Computed values

Task: estimate the hybrid DFT (HSE06) result for H interstitial near the 4H-SiC(11-20)/nitrided SiO2 interface (z = 2.3 Å into a-SiO2 (z = 0 at interface 1), nearest bonded atoms 1 N at q = +1 and 1 Si at q = -1) (remark: one site in one model; a metastable level; its depth differs with its charge; this method missed its lab check).
Answer: position of the 0/-1 charge transition level relative to the valence-band maximum of 4H-SiC 1.52 eV, EC − E(0/-1) for 4H-SiC 1.61 eV, defect level (0/-1) above EV of a-SiO2 4.07 eV and CTL (0/-1) depth below the a-SiO2 CBM 3.41 eV

Q: What does G0W0@ωB97X-D3(BJ)//ωB97X-D3(BJ) give for gaseous Ni(OH)(dmap) (name: (1-dimethylamino-2-propoxo)(hydroxo)nickel) (remark: not checked against measurements)?
A: The binding energy of the occupied level numbered 43 from the HOMO, degenerate sets counted once is 24.2 eV, the binding energy of the occupied level numbered 44 from the HOMO, degenerate sets counted once is 28.8 eV, the binding energy of the occupied level numbered 45 from the HOMO, degenerate sets counted once is 29.0 eV, the binding energy of the occupied level numbered 46 from the HOMO, degenerate sets counted once is 29.7 eV and the binding energy of the occupied level numbered 47 from the HOMO, degenerate sets counted once is 29.9 eV.

Q: What does DFT (r2SCAN) give for an In atom (neighbours O at 2.13, 2.15, 2.16, 2.17, 2.19 and 2.31 Å; nearest metal Ga at 2.95 Å; 2.83 Å from the defect) at interstitial H (charge +1; as a hydroxyl; nearest metals Ga at 2.5 Å, In at 2.6 Å, Ga at 2.6 Å, Ga at 2.7 Å and In at 2.8 Å) in indium gallium oxide (amorphous, 1 In per 1 Ga) (remark: such values missed their lab check, which had only other elements; a learned potential made the glass; includes a lasting rearrangement of the glass)?
A: The indium-115 quadrupolar coupling C_Q is -161 MHz and the quadrupole asymmetry parameter η is 0.35.

Q: What does r2SCAN+rVV10 on rescaled r2SCAN geometries give for migration of the helium interstitial in titanium monosilicide (Pnma) (remark: not checked against measurements)?
A: The diffusion barrier along [010] without ZPE correction is 0.35 eV and the diffusion barrier along [010] with r2SCAN zero-point correction is 0.36 eV.

Q: What does r2SCAN+rVV10 give for the etch step (*O)SiF3 + HF(g) + H2O(g) → *OH + H2O(g) + SiF4(g) (HF breaking the last Si-O back bond, with H2O as the proton's relay; once the site has reacted with 2 HF) on amorphous SiO2 with 1.4 free OH per nm² (at the Si that starts bonded to F at 1.56, F at 1.57, F at 1.58 and O at 1.59 Å, whose 1.59 Å bond breaks, 1.45 nm² cell) (remark: one patch of a glass that a learned potential made; one site of one small amorphous model; the surface is metastable, as it has a lower form)?
A: The final-state length of the newly formed O–H bond is 0.97 angstrom.

Q: What does DFT (PBEsol) give for Au3Hf (Pmmn) (a < b setting) (remark: not checked against measurements)?
A: The specific Sharvin conductance, (001) plane is 0.358 ×10¹⁵ S/m², the specific Sharvin conductance, (100) plane is 0.487 ×10¹⁵ S/m², the specific Sharvin conductance, (010) plane is 0.701 ×10¹⁵ S/m², the specific Sharvin conductance, (110) plane is 0.550 ×10¹⁵ S/m², the specific Sharvin conductance, (101) plane is 0.456 ×10¹⁵ S/m² and the specific Sharvin conductance, (011) plane is 0.545 ×10¹⁵ S/m².

Task: estimate the rev-vdW-DF2 result for CH3CNHCH* on Co/Si-terminated CoSi2(110).
Answer: C–C bond length in the adsorbate 1.50 angstrom

Task: estimate the PBEsol ΔSCF on r2SCAN+rVV10 geometries result for a C atom (bonded to H and 2 C, and to 3 Co of the surface) of intact adsorbed Pt(MeCp)Me3 on bare Co(0001) (coverage 1.19 per nm²) (remark: its lab check passed, but had no case like this; at best metastable, as a reacted form is lower).
Answer: C 1s binding energy (referenced to the Fermi level, calibrated to one measured line) 285.36 eV